Simulation summary

We ran DFT (PBEsol) on tetragonal Sb<sub>2</sub>GaP<sub>2</sub>As (I-4m2, tetragonal) and found that its density of states N(E) averaged over approximately E<sub>F</sub> ± 0.2 eV is 0.241 states/eV per atom.
We ran DFT (r2SCAN) on hexagonal CsCl (P6<sub>3</sub>/mmc, hexagonal) (remark: doubtful: it includes the strain energy of another functional's geometry) and found that its energy relative to the CsCl-type phase is 60.79 meV atom⁻¹.
In experiments on unstrained AlN (wurtzite, P63mc), the band gap is 6.2 eV (300 K, direct). We ran PBE+D3(BJ) on wurtzite AlN (P6<sub>3</sub>mc, hexagonal) ((0001) biaxial strain, ε<sub>∥</sub> = +2%, ε<sub>⊥</sub> = 0) and found that its calculated bandgap is 3.79 eV.
We ran PBE+D3 on cubic KCs<sub>3</sub>Br<sub>4</sub> (Pm-3m, cubic) and found that its calculated bandgap is 4.39 eV.